Simulation summary

GGA-PBEsol gives the band of the Hf-O stretch of O bonded to Hf and Si (mixed with the antisymmetric Hf-O stretch of O bonded to three Hf and Si; Si-O stretch of O bonded to three Hf and Si; one mode per cell) at the reacting site after the step O-H* + Si(nPr)Cl3 → O-Si(nPr)Cl2* + HCl on hydroxylated m-HfO₂(-111) with 2.3 terminal and 2.3 bridging OH groups per nm² (1.3 nm² cell) (remark: the product may have lower forms) an average bond length for the stretching mode of 2.059 Å.

GGA-PBEsol gives the band of the Si-O stretch of OH bonded to Hf and Si (mixed with the torsion of OH bonded to Si; 2 modes per cell) at the reacting site before the step Hf-O-H* + GaMe3 → Hf-O-GaMe2* + CH4 (earlier: HfCl4 binds at O-H and loses Cl as HCl, then H2O replaces the grafted group's Cl with OH, releasing HCl (three times)) on hydroxylated α-cristobalite SiO₂(101) (single silanols, 4.9 OH/nm²) (1.6 nm² cell) an average bond length for the stretching mode of 1.679 Å.

r²SCAN+rVV10 gives the band of the Al-O stretch of OH bonded to two Al (one mode per cell) at the reacting site after the step O-H* + RuCp2 → O-Ru(C5H5)* + CpH on hydroxylated alpha-Al₂O₃ (0001) carrying 15.3 × 10¹⁴ bridging OH/cm² (1.4 nm² cell) (remark: the product may have lower forms) an average bond length for the stretching mode of 1.826 Å and a bond-projected interatomic force constant in Cartesian coordinates of 9.8 eV/Å².

GGA-PBEsol gives the band of the symmetric N-H stretch of NH2 bonded to Hf (the lower in wavenumber of 2 such; one mode per cell) at the reacting site after the step N-HfCl2(NH2)* + NH3 → N-HfCl(NH2)2* + HCl (earlier: HfCl4 binds at N-H and loses Cl as HCl, then NH3 replaces the grafted group's Cl with NH2, releasing HCl) on (0001) surface of β-Si₃N₄ bearing 6.0 NH₂ and 6.0 NH per square nanometer (1.5 nm² cell) (remark: the product may have lower forms) an average bond length for the stretching mode of 1.029 Å.

rev-vdW-DF2 predicts that the band of the antisymmetric Mo-O stretch of O bonded to three Mo (the higher in wavenumber of 2 such; one mode per cell) at the reacting site after the step OH* → O* + H* (earlier: OH is adsorbed alone) on bare molybdenum (110) substrate (1.1 nm² cell) (remark: the product may have lower forms) has an average bond length for the stretching mode of 2.054 Å.

r²SCAN+rVV10 predicts that the band of the C-H stretch of CH3 bonded to N (the lower in wavenumber of 2 such; 2 modes per cell) at the reacting site after the step SiMe3* → SiMe2* + Me* (earlier: SiMe3(NMe2) dissociates at its bond to NMe2) on bare iridium (111) substrate (1.0 nm² cell) (remark: the product may have lower forms) has an average bond length for the stretching mode of 1.104 Å and a bond-projected interatomic force constant in Cartesian coordinates of 25.7 eV/Å².

rev-vdW-DF2 gives the band of the O-H stretch of weakly hydrogen-bonded OH bonded to Si (one mode per cell) at the reacting site after the step O-H* + HfCl4 → O-HfCl3* + HCl on Si(111) slab bearing a single chemisorbed OH on every top-layer atom (1.2 nm² cell) (remark: an idealized termination; the product may have lower forms) an average bond length for the stretching mode of 0.983 Å.

rev-vdW-DF2 predicts that the band of the symmetric Hf-Cl stretch of Cl bonded to Hf (one mode per cell) at the reacting site after the step O-H* + HfCl4 → O-HfCl3* + HCl on Si0.5Ge0.5(100), with OH on each dimer's Si and H on its Ge, on alternate sides of the row (1.2 nm² cell) (remark: one random arrangement of the alloy; the product may have lower forms) has an average bond length for the stretching mode of 2.339 Å.

GGA-PBEsol predicts that the band of the Al-O stretch of O bonded to Al and Mo (mixed with the antisymmetric Al-O stretch of O bonded to three Al; one mode per cell) at the reacting site after the step MoO2Cl2 → MoOCl2* + O* on bare Al(111) (1.1 nm² cell) (remark: the product may have lower forms) has an average bond length for the stretching mode of 1.806 Å.

GGA-PBEsol gives the band of the antisymmetric Zn-O stretch of O bonded to Al and two Zn (mixed with the skeletal bend at Al bonded to two Cl and two O; one mode per cell) at the reacting site before the step O-AlCl2* + H2O → O-AlCl(OH)* + HCl (earlier: AlCl3 monomer binds at O-H and loses Cl as HCl) on amorphous InGaZnO4 with 6.9 OH per nm² (1.2 nm² cell) (remark: one small patch, and a learned potential made the glass) an average bond length for the stretching mode of 1.937 Å.

GGA-PBEsol predicts that the band of the symmetric C-H stretch of CH3 bonded to N (2 modes per cell) at the reacting site after the step SiMe3(NMe2) → SiMe3* + NMe2* on pristine GaN(10-10) (1.0 nm² cell) (remark: the product may have lower forms) has an average bond length for the stretching mode of 1.112 Å.

GGA-PBEsol gives the band of the O-H stretch of OH bonded to two Zr (4 modes per cell) at the reacting site before the step O-H* + HfCl4 → O-HfCl3* + HCl on hydroxyl-covered monoclinic ZrO₂(001) with 7.5 bridged OH groups per nm² (1.1 nm² cell) an average bond length for the stretching mode of 0.972 Å.